Calculated properties

When Mo incorporated on the Hf sublattice in HfC [Fm-3m, No. 225] (element-rich limits at μ_i = μ_i(pure element) or where a vacancy formation energy reaches zero, other compounds neglected) is calculated with DFT (r2SCAN) (remark: not checked against measurements), the heat of solution of bulk molybdenum at the Hf-rich limit is 1.46 eV and the heat of solution of bulk molybdenum at the C-rich limit is 0.01 eV.
We ran DD-r2SCAN on a Si–Si defect pair (Si_Y–Si_Y) in cubic Y2O3 [Ia-3, No. 206] (ground-state structure at each charge state q) (remark: not checked against measurements) and found that its lowest principal value of the force dipole tensor at defect charge q = +2, Fermi level at the top of the valence band (positive when it dilates the crystal) is -33.6 eV, its intermediate principal value of the force dipole tensor (elastic dipole, positive for dilation of the crystal) in the +2 charge state, E_F at the valence band top is -27.0 eV and its largest principal value of the elastic dipole tensor in charge state +2 with the Fermi level at the VBM (positive for lattice expansion) is -16.6 eV.
When InSb (F-43m) with Si replacing 6.25% of the Sb atoms (9.0×10²⁰ cm⁻³) (neutral dopants in a periodic supercell, lattice constants fixed at the undoped r2SCAN+rVV10 values, without SOC) is calculated with DFT (r2SCAN) (remark: not checked against measurements), the doping-induced valence band edge shift (aligned at the host cores) is 0.079 eV, the unfolded spectral weight of the valence band maximum is 99 %, the Si character at the top of the valence band is 3.0 %, the CBM shift upon doping, with host-core alignment is 0.082 eV, the remaining spectral weight at the bottom of the conduction band is 99 % and the Si character of the CBM is 2.5 %.
We ran DFT-LDA on the P21/c monoclinic phase of HfO2 with Y dopants on 3.12% of cation sites and P co-dopants on 3.12% (stress-free, Hf30YPO64 SQS supercell, one configuration) (remark: not checked against measurements) and found that its average ion-clamped dielectric constant ε_∞ is 4.85.